Simulation summary

## HgBe4S5 (space group I-4m2), [110] axis strained by -3%, remaining dimensions unchanged
HSE06 results
computed band-gap energy: 3.08 eV